orthorhombic lead vanadium sulfide PbVS₃ (Cmc2₁, #36), no spin by GGA-PBEsol => relative energy vs. FM start 46.70 meV per V atom
monoclinic hafnium zirconium vanadium sulfide HfZrVS₆ (Cm, #8), spins alternating (010) planes by LDA (remark: doubtful: it includes the strain energy of another functional's geometry) => relative energy vs. FM start 16.27 meV per V atom